First-principles data

At the r2SCAN meta-GGA level, an extra Rh atom in fluorosilicate glass (SiOF) with 7% F (q = +2 e, Fermi level in mid-gap, arithmetic mean over the global-minimum sites of the cells) (remark: not checked against measurements; the glass is a bond-switching model) shows a solution energy (against bulk Rh) of 6.41 eV and a solution energy (against a free Rh atom) of 1.00 eV. According to RPBE on rescaled r²SCAN geometries, a chlorine interstitial in TiAl₃ (I4/mmm, #139) (most stable site, Cl next to 3 Al and 2 Ti, host Al displaced off the lattice sites, Cl taken from Cl2 gas) (remark: not checked against measurements) has a solution energy (without zero-point energy) of 3.79 eV and a solution energy (with zero-point energy from r2SCAN) of 3.83 eV. At the r2SCAN meta-GGA level, the O–vacancy complex in Zr (P6₃/mmc, #194) (O adjacent to 5 Zr, relative to the vacancy-free host and O₂ gas) (remark: not checked against measurements; a site further from the vacancy may bind it more) shows a solution energy (without zero-point energy) of -3.73 eV and a solution energy (with zero-point energy) of -3.71 eV. At the PBEsol on r²SCAN geometries level, molybdenum at the tungsten position in W₂C (P3̄1m, #162) (chemical potentials bounded by the elemental phases or spontaneous vacancy formation, competing compounds not considered) (remark: not checked against measurements) shows a solution energy (W-rich, Mo from bulk Mo) of -0.22 eV and a solution energy (C-rich, Mo from bulk Mo) of -0.33 eV. At the PBEsol on r²SCAN geometries level, a single interstitial Hf atom in a-TiN (atom relaxed after insertion at the largest voids, unweighted mean over sites) (remark: not checked against measurements; a learned potential made the glass; the glass settled further at some sites) shows a solution energy (against bulk Hf) of -1.23 eV. At the RPBE on r²SCAN geometries level, a single interstitial Ru atom in a-Ru₅₀Ta₅₀ (atom relaxed after insertion at the largest voids, unweighted mean over sites) (remark: not checked against measurements; a learned potential made the glass) shows a solution energy (against bulk Ru) of 0.29 eV and a solution energy at the easiest hop's saddle (against bulk Ru) of 1.34 eV. At the DD-PBE0 on r²SCAN geometries level, an extra Ga atom in OSG (SiCOH) in which one quarter of the bridges are CH₂ (q = +2 e, Fermi level in mid-gap, arithmetic mean over the global-minimum sites of the cells) (remark: not checked against measurements; the glass is a bond-switching model) shows a solution energy (against a free Ga atom) of 1.88 eV. At the RPBE on r²SCAN geometries level, a single interstitial Ru atom in a-Ru₈₀P₂₀ (atom relaxed after insertion at the largest voids, unweighted mean over sites) (remark: not checked against measurements; a learned potential made the glass) shows a solution energy (against bulk Ru) of 0.65 eV and a solution energy at the easiest hop's saddle (against bulk Ru) of 1.94 eV. At the PBEsol on r²SCAN geometries level, a silicon interstitial in Ti₂CN (I4₁/amd, #141) (chemically ordered alloy) (remark: not checked against measurements) shows a solution energy (against bulk Si) of 6.77 eV. At the PBEsol on r²SCAN geometries level, platinum at the silicon position in Ti₅Si₃ (P6₃/mcm, #193) (chemical potentials bounded by the elemental phases or spontaneous vacancy formation, competing compounds not considered) (remark: not checked against measurements; a lower electronic state may exist) shows a solution energy (Ti-rich, Pt from bulk Pt) of -1.58 eV and a solution energy (Si-rich, Pt from bulk Pt) of 0.65 eV. At the RPBE on rescaled r²SCAN geometries level, F at a vacancy trap on the Pt sublattice of PtAl₂ (Fm3̄m, #225) (relative to the defect-free crystal, F adjacent to 2 Al, HF as F source and H₂ as by-product, pure Pt as reservoir for the removed Pt) (remark: not checked against measurements) shows a solution energy (without zero-point energy) of 2.67 eV and a solution energy (with zero-point energy from r2SCAN) of 2.61 eV. According to rev-vdW-DF2 on r²SCAN+rVV10 geometries, one He atom in organosilicate glass (SiCOH) with CH3/Si = 2/3 (Si₂₇C₁₈O₄₅H₅₄ model) (lowest-energy site in one cell, centered 2.76 Å from the nearest atom of the pristine glass, shortest contact He–H 2.78 Å) (remark: not checked against measurements; the glass is a bond-switching model) has a solution energy (from the free gas, negative if bound) of -0.04 eV. At the DD-PBE0 on r²SCAN geometries level, a single interstitial Fe atom in a-SiO₂ (charge state 0, averaged over the lowest-energy site in each cell) (remark: not checked against measurements; a learned potential made the glass) shows a solution energy (against a free Fe atom) of -0.63 eV. According to r2SCAN meta-GGA, iron at the nickel position in NiAl (Pm3̄m, #221) (remark: not checked against measurements) has a solution energy (against bulk Fe and bulk Ni) of 0.90 eV. At the RPBE on rescaled r²SCAN geometries level, the H–vacancy complex in V (Im3̄m, #229) (H adjacent to 5 V, relative to the vacancy-free host and H₂ gas) (remark: not checked against measurements; run without spin, though r2SCAN would give the crystal moments) shows a solution energy (without zero-point energy) of 1.81 eV and a solution energy (with zero-point energy from r2SCAN) of 1.87 eV. According to r²SCAN+rVV10 on r²SCAN geometries, an interstitial Ru impurity in hydrogenated silicon carbonitride dielectric (amorphous SiCN:H, [H] = 21 at.%) (q = +1 e, Fermi level in mid-gap, arithmetic mean over the global-minimum sites of the cells) (remark: not checked against measurements; the glass is a bond-switching model; the guest binds to a flaw of the glass in some cells; the glass settled further in some cells) has a solution energy (against bulk Ru) of 1.31 eV and a solution energy (against a free Ru atom) of -5.37 eV. At the r2SCAN meta-GGA level, one additional Zn atom in an amorphous SiO₂ network carrying one OH group per six Si atoms (q = +2 e, Fermi level in mid-gap, arithmetic mean over the global-minimum sites of the cells) (remark: not checked against measurements; the glass is a bond-switching model) shows a solution energy (against bulk Zn) of 2.02 eV and a solution energy (against a free Zn atom) of 0.55 eV. According to r2SCAN meta-GGA, a single interstitial Ta atom in a-Ti₄₇N₃₃O₂₀ (atom relaxed after insertion at the largest voids, unweighted mean over sites) (remark: not checked against measurements; a learned potential made the glass) has a solution energy (against bulk Ta) of 0.79 eV. According to DD-PBE0 on r²SCAN geometries, an extra Ru atom in amorphous ZrO2 (charge +1, Fermi level at mid-gap, mean over cells' lowest sites) (remark: not checked against measurements; a learned potential made the glass) has a solution energy (against a free Ru atom) of -3.72 eV. According to r²SCAN on r²SCAN+rVV10 geometries, one H2 molecule in methylated silica glass (SiCOH) with equal numbers of methyl groups and Si atoms (simulation cell Si₂₂C₂₂O₃₃H₆₆) (most favorable site in one cell, center to nearest glass atom 2.7 Å before insertion, shortest contact after insertion 2.54 Å for H–H) (remark: not checked against measurements; the glass is a bond-switching model) has a solution energy (from the free gas, negative if bound) of -0.03 eV. According to r²SCAN+rVV10 on r²SCAN geometries, an interstitial K impurity in hydrogenated silicon carbonitride dielectric (amorphous SiCN:H, [H] = 39 at.%) (q = +1 e, Fermi level in mid-gap, arithmetic mean over the global-minimum sites of the cells) (remark: not checked against measurements; the glass is a bond-switching model; the glass settled further in some cells) has a solution energy (against bulk K) of -0.95 eV and a solution energy (against a free K atom) of -1.87 eV. According to r²SCAN+rVV10, one NO molecule in fluorosilicate glass (SiOF) with 7% F (modelled as Si36F8O68) (at one cell's lowest site, centred 2.82 Å from the nearest atom of the undisturbed glass, closest contact O to F 2.89 Å) (remark: not checked against measurements; the glass is a bond-switching model; the search can miss sites where the gas takes an electron or reacts) has a solution energy (from the free gas, negative if bound) of -0.31 eV and a zero-point correction to the solution energy of 0.02 eV. According to r2SCAN meta-GGA, the N–vacancy complex in Pt (Fm3̄m, #225) (N neighboring 4 Pt, incl. vacancy formation, μ_N from NH₃ with H₂ as product) (remark: not checked against measurements; run without spin, though r2SCAN would give the crystal moments; a site further from the vacancy may bind it more) has a solution energy (without zero-point energy) of 3.45 eV and a solution energy (with zero-point energy) of 3.06 eV. According to PBE0-D3(BJ) on r²SCAN+rVV10 geometries, one Ne atom in glassy AlN (lowest-energy site in one cell, centered 2.47 Å from the nearest atom of the pristine glass, shortest contact Ne–Al 2.52 Å) (remark: not checked against measurements; a learned potential made the glass) has a solution energy (from the free gas, negative if bound) of 0.50 eV.